* ordered WSi$_{1.5}$Ge$_{0.5}$ (space group Amm2): LAK (remark: doubtful: it includes the strain energy of another functional's geometry) energy of mixing from WSi2 and WGe2 in the Cmcm structure 28.51 meV/atom
* MgSc$_{2}$TaN$_{4}$ (space group P2/m): HSE06 hybrid DFT density of states within about 0.4 eV of the Fermi level 0.128 states/eV per atom
* rutile SnO2 (space group P42/mnm), (101) surface, 10.7 Å film: GGA-PBEsol surface energy 1.57 J/m2
* Mg$_{3}$YCu$_{3}$, (0001)-oriented slab, about 9 Å thick (on the ordered crystal's own axes): DFT-LDA density of states within about 0.2 eV of the Fermi level 0.574 states/eV per atom
* YScAu2Ga2, (11-20) film, about 9 Å thick, with Hg for the outermost Au: GGA-PBEsol mean distance to the nearest neighbour 2.730 Å, height between the outermost atoms 7.157 Å, distance from a replaced site to the nearest atom of the rest of the film 2.694 Å
* ordered Cu$_{2}$MgSi$_{0.5}$Ge$_{0.5}$Se$_{2}$S$_{2}$ (space group Amm2): GGA-PBEsol hole mass (harmonic mean over directions) 0.369 m_e, energy of mixing from Cu4Mg2SiGeS8 and Cu4Mg2SiGeSe8 in the Amm2 structure 5.525 meV/atom
* LaScAl$_{2}$ (space group Fm$\bar{3}$m), neutral vacant scandium site (Va$_{\mathrm{Sc}}$), 32-atom cell, from the pure elements: HSE06 hybrid DFT (remark: doubtful: it includes the strain energy of another functional's geometry) formation energy 2.15 eV
* AuO (space group C2/c): SOGGA11 calculated band gap 0.00 eV
* NaPoSe$_{2}$ (space group I4$_{1}$/amd): AM05 density of states within about 0.2 eV of the Fermi level 0.224 states/eV per atom
* FePd$_{9}$Ag$_{2}$ (space group P4/mmm), gold-on-silver substitution (Au$_{\mathrm{Ag}}$), 1 in 4: PBEsol+DMFT largest lasting moment of a d shell in the paramagnet 2.947 μB, largest instantaneous moment of a d shell 3.042 μB
* Sc$_{3}$In$_{2}$Se$_{6}$, (010)-oriented slab, about 12 Å thick (on the ordered crystal's own axes): GGA-PBEsol calculated band gap 0.00 eV
* Al$_{2}$B$_{3}$N$_{5}$ (space group Imm2): r2SCAN meta-GGA calculated widest gap near the Fermi level 3.752 eV, calculated gap between filled and empty levels 3.752 eV